Simulation summary

* TaRuCoAl in Pmmm: HISS computed bandgap energy 0.00 eV
* LiFeO2 in I41/amd, spins 90° spiral: HSE06 largest single-site spin moment (m_max) 4.225 μB; vs measured: LiFeO2 (tetragonal, I41/amd): ordered moment 4.5 μB (for Fe, 77 K)
* Pt2ZnPb2 in P-3m1: r2SCAN lowest zone-centre optic mode frequency (negative when imaginary) 59.45 cm^-1
* SrGeF6 (strontium hexafluorogermanate) in R-3m: SOGGA harmonic average of the effective mass of holes over crystal directions 2.772 m0, Voigt–Reuss–Hill shear modulus 22.74 GPa, Young's modulus E in the Hill approximation 60.95 GPa, elastic modulus C11 85.02 GPa, elastic modulus C12 56.90 GPa
* Cs2CaMn2Te4 in C2/m, +2.4% biaxial strain in the (010) plane: PBEsol+DMFT largest paramagnetic-state d-shell local moment at long times 4.799 μB, largest unscreened (instantaneous) d-shell local moment 4.820 μB
* La5Ag4Cd in P4/mmm: PBEsol DOS near EF (about ±0.2 eV) 1.122 states/eV per atom
* Hg2Pb3S4Se in I-4m2: r2SCAN average volume per atom 32.3 Å³/atom
* Ag3CuCl8 in R-3m: PET-MAD-S 1.6 (machine-learned potential) formation enthalpy -0.49 eV per atom
* Nb2GaC MAX phase in P63/mmc, +1.6% uniaxial strain along [11-20]: rev-vdW-DF2 DOS near EF (about ±0.2 eV) 0.446 states/eV per atom
* SrMgZnSi2 in P42/mmc: LDA average volume per atom 19.6 Å³/atom
* B19 TiAu in Pmma, under 2.5 GPa: PBEsol+DMFT computed bandgap energy 0.00 eV
* Ni6SiGe in R-3m, uniaxially strained by +1.5% along [0001]: r2SCAN average volume per atom 10.8 Å³/atom
* MgYPd in P-62m: HSE06 (remark: doubtful: it includes the strain energy of another functional's geometry) formation enthalpy -0.79 eV per atom
* Sr2ZrPbO6 in C2/m: PBEsol average volume per atom 14.2 Å³/atom
* CdZnTe2 in Pna2_1, uniaxially strained by -1.2% along [001]: r2SCAN maximum first-shell bond length around cadmium 2.839 Å, avg. transverse strain εT 0.312 %
* La3NbO7 in Pnma, biaxially strained by +2.4% in the (100) plane: PET-OMat-S (machine-learned potential) strain energy Es 10.25 meV per atom, mean biaxial stress (tension positive) 4.325 GPa
* YCdAsO in P4/nmm, at the lattice parameters of YZnAsO: HSE06 computed smallest valence-to-conduction band gap at the same k-point 1.954 eV, harmonic average of the effective mass of holes over crystal directions 0.358 m0
* TaNb2MoS8 in Pmm2: HSE06+D3(BJ) (remark: doubtful: it includes the strain energy of another functional's geometry) formation enthalpy -1.18 eV per atom
* Ti6CuP2 in P-62m: r2SCAN average volume per atom 15.0 Å³/atom
* Al6Se5S in P3m1, under 1.5 GPa: HSE06+BSE RI at 589 nm (incl. excitons) 2.926
* GaAl4BP6 in Cm, uniaxially strained by +2% along [010]: HSE06 me* 0.37 m0
* C7Cl9N in Fdd2: rVV10 average volume per atom 19.7 Å³/atom
* Hf2Te3SeCl4 in Cm, at the lattice parameters of Hf2Te3SCl4: HSE06+D3 avg. NN distance rNN 2.546 Å, mean Se-site bond distance (CN = 3) 2.642 Å
* Sc3Rh2Pt in P4/mmm, -2% biaxial strain in the (001) plane: LDA (remark: doubtful: the k-mesh, or the interpolation on it, may be too coarse) average volume per atom 15.9 Å³/atom